1. 12.5 cat.% La + 6.25 cat.% Ce co-doped tetragonal Hf0.5Zr0.5O2 (P42/nmc) with compensating O vacancies on 3.12% of O sites, unstressed, disorder represented by a single Hf13Zr13La4Ce2O62 quasirandom cell: HSE06 on r²SCAN+rVV10 geometries (remark: the same calculation in r2SCAN+rVV10 missed its lab check; the polar phase is strongly distorted; the tetragonal cell is distorted, and is tetragonal only on average) energy difference from the polar Pca2_1 phase, E − E(Pca2_1) -7.4 meV per formula unit
2. OH-terminated amorphous SiO2 (4.1 OH nm⁻²), reaction O-H* + Ru(cymene)(chd) → O-Ru(chd)(cymene·H)* (Ru(cymene)(chd) = (1,3-cyclohexadiene)(p-cymene)ruthenium) at a full inhibitor layer of bis(dimethylamino)dimethylsilane (bound by SiMe2(NMe2)2 + H* → SiC4H12N* + C2H7N; 2.1 per nm²), less one molecule per cell,, cell footprint 1.45 nm², gas pressure set to 10 Pa: transition-state theory on rev-vdW-DF2//r²SCAN+rVV10 (remark: not checked against measurements; one patch of a glass that a learned potential made; the reference layer relaxed to a lower form; the slab has a lower form; with estimated vibrations) log10(k/s⁻¹) from the adsorbed state at 250 °C -4.9
3. zinc blende aluminum arsenide [F-43m, cubic], Ti_{i} center, Δμi = 0 for all elements, relative to the elemental phases: rev-vdW-DF2 with HSE06 band edges (remark: a lower state may be missing; not checked against measurements) defect formation enthalpy with the Fermi energy at midgap 1.60 eV, equilibrium charge state for a mid-gap Fermi level 1 e
4. B19 MoIr [Pmma, orthorhombic], at the r2SCAN equilibrium geometry, lattice constants ordered b < a < c: HSE06 + Boltzmann transport with a constant mean free path (remark: the same calculation in r2SCAN missed its lab check) ordinary RH at 295 K (H ∥ a, low-field limit, negative if electron-like) 1.92 ×10⁻¹⁰ m³/C, low-field Hall coefficient R0 for H ∥ b at T = 295 K 1.54 ×10⁻¹⁰ m³/C, ordinary Hall coefficient R0 in the low-field limit (T = 295 K, H ∥ c, negative for electrons) 0.715 ×10⁻¹⁰ m³/C, direction-averaged initial slope dρ_H/dB of the ordinary Hall resistivity at 295 K (negative if electron-like) 1.39 ×10⁻¹⁰ m³/C
5. CaPt2Ge2 [P4/nmm, tetragonal], geometry optimized at the r²SCAN level: DFT (PBEsol) a-axis ρ₀λ figure of merit in the constant-mean-free-path approximation 9.37 ×10⁻¹⁶ Ω m², c-axis ρ₀λ figure of merit in the constant-mean-free-path approximation 84.9 ×10⁻¹⁶ Ω m², ρλ product (constant mean free path, from the direction-averaged conductivity) 13.3 ×10⁻¹⁶ Ω m²
6. dissociative electron attachment to gas-phase Hf(O)H yielding HfO⁻ + H: ωB97M-V//ωB97X-D3(BJ) (remark: not checked against measurements) thermodynamic threshold energy at 0 K 1.64 eV
7. Σ35 (513)[11-2] symmetric tilt grain boundary in bcc W: DFT (r2SCAN) radius of the largest interstitial hole, to the nearest nucleus 2.24 Å
8. bare TiN(100) versus amorphous SiO2 with 4.1 OH per nm², initial uptake of Mo(C6H6)2 after the inhibitor aniline (100 Pa; a full layer wherever it stays), precursor at 10 Pa: transition-state theory on r²SCAN+rVV10 (no better than guessing on published processes) (remark: this method missed its lab check on sticking probabilities; first steps on ideal surfaces, not a film's selectivity; one patch of a glass that a learned potential made; the limits are for a further step that takes 1 s or no time; the slab has a lower form; this approach missed its lab check on selectivity; uptake on SiO2 may be too low; uptake on TiN(100) is rough) lower-bound log₁₀ uptake-rate ratio, TiN(100)/SiO2, at 150 °C -41.6, lower-bound log₁₀ uptake-rate ratio, TiN(100)/SiO2, at 250 °C -33.6, lower-bound log₁₀ uptake-rate ratio, TiN(100)/SiO2, at 350 °C -28.1, upper limit of log10 of the uptake rate on TiN(100) over that on SiO2 at 150 °C -38.7, upper limit of log10 of the uptake rate on TiN(100) over that on SiO2 at 250 °C -28.6, upper limit of log10 of the uptake rate on TiN(100) over that on SiO2 at 350 °C -21.7
9. Langmuir–Hinshelwood step H2O* + Br* → HBr* + OH* on the (110) surface of Mo precovered with 6.2 Br per nm², in-plane cell area 1.12 nm²: rev-vdW-DF2 (remark: this method missed its lab check on clean surfaces' barriers; the barrier may be too high, as the path starts above the reactants' lowest state; the saddle is mainly another motion than the bond's breaking) E_act vs. separately adsorbed reactants 1.61 eV, transition-state energy relative to the separately adsorbed products 0.54 eV, ΔETS relative to the clean surface (gas-phase reference for both) 0.59 eV
10. SiH2CH3* → CH3* + SiH2* on the Sc/Si-terminated ScSi(010) surface (lattice parameters c < a < b): harmonic transition-state theory on optB88-vdW//rev-vdW-DF2 (remark: the same calculation in rev-vdW-DF2 missed its lab check on barriers; the program warned about an electronic state) log10 k_fwd (s⁻¹) at 200 °C 4.5, log10 k_fwd (s⁻¹) at 300 °C 5.7, log10 k_fwd (s⁻¹) at 400 °C 6.6, log10(k_rev/s⁻¹) at 300 °C, per site at unit coverages 5.7
11. transition state of the gas-phase ligand exchange Ni(CH2CHCH2)Cp + SiH3N(CH3)2 → Ni(N(CH3)2)Cp + SiH3CH2CHCH2, singlet reaction channel: ωB97X-D3(BJ) (remark: spin-contaminated) breaking Ni–C bond length 2.65 Å, order of the breaking nickel-carbon bond from Mayer analysis 0.10, breaking Si–N bond length 2.51 Å, order of the breaking silicon-nitrogen bond from Mayer analysis 0.18, bond-forming Ni···N distance 1.83 Å, Ni–N Mayer bond order (forming bond) 0.77
12. Sr-doped rock-salt MgO (2 Sr replacing Mg in 16 formula units), one quasi-random cell, stress-free, space group Fmmm, pseudocubic axes a ≤ b ≤ c: DFT (PBEsol) (remark: not checked against measurements) cell parameter a 4.359 Å, cell length b 4.359 Å, c lattice parameter 4.363 Å, cell volume divided by the number of formula units 20.72 Å^3, maximum angular distortion of the unit cell from 90° 0.5 °